Simulation summary

## LaAu2 (Imma), (110) surface, 9.8 Å thick film
PET-OMAD-S (machine-learned potential) results
E_surf: 0.99 J/m^2

## FePt3Ga (C2/c), (100) surface, 6.5 Å thick film
DFT-PBEsol results
E_surf: 1.69 J/m^2

## Si5CGe4 (Cm), (010) surface, 3.7 Å thick film
DFT-HSE06 results
remark: doubtful: it includes the strain energy of another functional's geometry
E_surf: 0.97 J/m^2

## LaAsS (Pnma), (010) surface, 3.9 Å thick film
DFT-r2SCAN results
E_surf: 0.67 J/m^2